DFT results

Task: estimate the PBE result for ordered Al0.5In0.5B3P2Sb2 (space group Cm).
Answer: formation enthalpy 0.17 eV atom⁻¹

Q: What does revPBE give for NiAl4 (space group I4/m) (remark: doubtful: it includes the strain energy of another functional's geometry)?
A: The formation enthalpy is -0.18 eV atom⁻¹.

Task: estimate the LDA result for a 2D slab of ReAg2Cl6 (space group R-3) (1 ML) (remark: doubtful: it includes the strain energy of another functional's geometry).
Answer: formation enthalpy -0.60 eV atom⁻¹

Q: What does PBE+D3(BJ) give for SnSiO4 (space group C2221)?
A: The formation enthalpy is -2.03 eV atom⁻¹.